DFT results

* orthorhombic Ba₂Ag₃Sn in Fmmm: r2SCAN bandwidth of hyperbolic dispersion 0.00 eV, average interband dielectric loss factor ε″ over the 800–2500 nm band 27
* tetragonal Np₂Pt₂In in P4/mbm: r2SCAN Np 6d orbital occupancy per atom 2.3, EF-referenced center of mass of the occupied Np 6d partial DOS -3.11 eV, Np 5f orbital occupancy per atom 4.1, EF-referenced center of mass of the occupied Np 5f partial DOS -0.89 eV, Pt 5d orbital occupancy per atom 8.8, EF-referenced center of mass of the occupied Pt 5d partial DOS -3.67 eV
* tetragonal CeNF in P4/nmm: r2SCAN Ce 5d orbital occupancy per atom 1.6, mean energy of the filled cerium 5d states measured from the valence band edge -3.34 eV, Ce 4f orbital occupancy per atom 0.9, mean energy of the filled cerium 4f states measured from the valence band edge -1.11 eV, N 2p orbital occupancy per atom 3.7, mean energy of the filled nitrogen 2p states measured from the valence band edge -1.52 eV
* orthorhombic MgPdZn in Cmcm: r2SCAN Pd 4d orbital occupancy per atom 9.6, EF-referenced center of mass of the occupied Pd 4d partial DOS -3.34 eV, Zn 3d orbital occupancy per atom 10, EF-referenced center of mass of the occupied Zn 3d partial DOS -7.61 eV
* Tl2Ag5F12 in P-1: r2SCAN E_hull 39 meV/atom, cohesive energy Ec 3.06 eV atom⁻¹, mass density 6.94 g/cc, formation enthalpy with spin-orbit coupling -1.516 eV atom⁻¹
* SrCeEuNbO6 in P-1: r2SCAN+U nearest-neighbour bond length d(Nb–O) 2.00 Å, nearest-neighbour bond length d(Ce–O) 2.35 Å, nearest-neighbour bond length d(Eu–O) 2.45 Å, nearest-neighbour bond length d(Sr–O) 2.48 Å
* hexagonal Mg₃CoPd₂In₃ in P6̄2m: r2SCAN compression modulus 81 GPa
* orthorhombic CaPtSi₂ in Cmcm: r2SCAN absorptive part of the interband relative permittivity at 3 eV 11, absorptive part of the interband relative permittivity at 5 eV 6.8
* Cr2Th3N6 in I4/mmm: HSE06 calculated band-gap energy 0.00 eV
* La3YP4 in Cmmm: HSE06 calculated band-gap energy 0.00 eV
* orthorhombic Gd₃ScO₆ in Cmc2₁: HSE06 calculated band-gap energy 5.23 eV
* trigonal HfTa₃Mn₈ in P3m1: r2SCAN plasma frequency 1.44 eV, rms band velocity at the Fermi level 1.35 ×10⁵ m/s, ρλ 35.2 ×10⁻¹⁶ Ω m², smallest principal plasma frequency 1.24 eV, maximum plasma energy ħω_p 1.53 eV, product of resistivity and electron mean free path along the most favourable axis 31.5 ×10⁻¹⁶ Ω m²
* perovskite CeScO₃: r2SCAN+U shifted to the HSE06 gap real part of the refractive index for E ∥ a at 589 nm 2.08, index of refraction along b at a wavelength of 589 nm 2.06, n (E ∥ c, λ = 589 nm) 2.09
* cubic Ba₂ZnPtO₆ in Fm3̄m: r2SCAN magnitude of ms(Pt) with SOC 0.48 μ_B, magnitude of ms(O) with SOC 0.16 μ_B, net spin moment with SOC 1.68 μB per formula unit
* monoclinic CaScAg₆ in C2/m: r2SCAN ρ × λ (worst axis) 18.2 ×10⁻¹⁶ Ω m²
* monoclinic TiRhZn₂ in P2₁/m: r2SCAN volume 14.2 Å³/atom